compound & space group & method & computed E_g (direct) [eV] \\
\hline
trigonal Zr₅SSe₉ & P3m1 & HSE06 & 1.529 \\